Calculated properties

Formula	Space group	System	Method	Remark	Result
orthorhombic Ni₂PtTi	No. 63	-	DFT-HSE06	-	calculated bandgap 0.0 eV
cubic AlZnMgCa	No. 216	at 1.5 GPa	HISS+SOC	-	minimum optical phonon frequency ω_min at the Γ point (imaginary modes negative) 120.3 cm⁻¹
orthorhombic Al₄InSb₅	No. 44	-	DFT-PBEsol	-	aggregate compressional wave velocity V_P 4.375 km s⁻¹; shear sound speed (polycrystalline) 2.437 km s⁻¹; Debye temperature from elastic wave velocities 259.6 K
CaMgIn	P4/nmm	at 1 GPa	DFT (LDA)	-	density of states within about 0.2 eV of the Fermi energy 0.420 states/eV per atom
triclinic HgNa₂GeTeSSe₂	No. 1	-	PET-OMAD-S (machine-learned potential)	without LO-TO splitting	top zone-centre optical mode 359 cm⁻¹
monoclinic NaHClBr	No. 8	-0.75% biaxial strain in the (100) plane	PET-OMAD-S (machine-learned potential)	-	average volume per atom 26 Å3/atom
monoclinic In₃Se₂S₂	No. 12	-4.5% biaxial strain in the (001) plane, other dimensions held	DFT-PBEsol	without LO-TO splitting	top zone-centre optical mode 268 cm⁻¹
AuPd2Zn	P4/mmm	-	DFT-HSE06	doubtful: it relaxed to a cell whose proportions differ from the given one's by over 8%	density of states within about 0.2 eV of the Fermi energy 0.205 states/eV per atom; mean magnitude of the group velocity on the Fermi surface 8.814 10⁵ m/s
Ba3Mn2O8	R-3m	-	HISS	-	highest spin magnetic moment among all atomic sites 1.647 Bohr magnetons
cubic Rh₂LaCa	No. 225	-	DFT-PBEsol	-	Debye temperature from elastic wave velocities 176.1 K
orthorhombic Al₄InSbAs₄	No. 44	-	DFT-PBEsol	-	effective mass of electrons 0.11 m_e
monoclinic HgCdS₂	No. 5	+2.4% biaxial strain in the (010) plane	DFT-PBEsol	-	calculated bandgap 0.7 eV
tetragonal AuCaSi₃	No. 107	on the lattice of CaCuSi3	r2SCAN+SOC	-	density of states within about 0.2 eV of the Fermi energy 0.217 states/eV per atom
orthorhombic InAl₃Ag₄Sc₄	No. 44	-	PET-OMat-S (machine-learned potential)	-	shear sound speed (polycrystalline) 2.667 km s⁻¹; Debye temperature from elastic wave velocities 328.1 K
tetragonal Zn₃PdRh₂	No. 123	-0.5% biaxial strain in the (100) plane	DFT-r2SCAN	-	minimum optical phonon frequency ω_min at the Γ point (imaginary modes negative) 105.1 cm⁻¹
Y2RuNiZn	Imm2	-2% biaxial strain in the (001) plane	DFT-r2SCAN	-	density of states within about 0.2 eV of the Fermi energy 0.571 states/eV per atom; elastic strain energy 7.298 meV atom⁻¹; average in-plane normal stress (+ tensile, − compressive) -3.265 GPa